Task: estimate the TPSS result for Au₃Ge in Fm3̄m, no. 225 (using the Au₃Cd cell parameters).
Answer: density of states within about 0.2 eV of the Fermi level 0.207 states/eV per atom and mean Fermi velocity 10.99 10⁵ m/s

Q: What does LDA (VWN) give for WRu in P4/mmm?
A: The theoretical band gap is 0.00 eV.
Measurements on WRu (phase not stated) find a band gap of 0 eV (a metal, no gap).

Q: What does PET-OMat-S (machine-learned potential) give for Mn₂PtNi₅ in Pmmm, no. 47 (remark: without LO-TO splitting)?
A: The top optical phonon is 273 cm-1.

Q: What does PBE give for PbCaRu₂O₆ in I4̄2m, no. 121 (under uniaxial strain of -3% in the [100] direction)?
A: The net moment is 0.34 μB/atom.

Task: estimate the PBE0 result for LiCuO in Cmcm.
Answer: theoretical smallest direct gap 3.322 eV

Q: What does PBE+D3(BJ) give for ScSbS₃ in C2/m, no. 12?
A: The theoretical smallest direct gap is 0.617 eV.

Q: What does r²SCAN give for ZnN₂H₄Te in P2₁, no. 4?
A: The theoretical band gap is 2.76 eV.

Task: estimate the PBE result for zirconium silicon selenide in P4/nmm, no. 129.
Answer: energy of formation -1.09 eV/atom